First-principles data

We ran r²SCAN on bcc Mo Σ3 (112)[1-10] symmetric tilt grain boundary containing W solute (X_Mo substitutional at the GB, distance to GB plane 1.4 Å, one X atom per 0.73 nm²) (remark: this method missed its lab check) and found that its segregation energy ΔE_seg from a bulk Mo substitutional site (negative if bound) is 0.06 eV.